Computed values

[DFT-PBE] Be₇P₂N₈ (space group #216): shear modulus = 197 GPa, Young's modulus = 464 GPa
[r2SCAN+rVV10] SrTh₂GeSe₃ (space group #9): shear modulus = 40 GPa, Young's modulus = 101 GPa
[DFT-r2SCAN] Sr₂Ru₃RhSi₄ (space group #115): shear modulus = 68 GPa, Young's modulus = 162 GPa
[r2SCAN+rVV10] half-Heusler HfPtSn: shear modulus = 75 GPa, Young's modulus = 194 GPa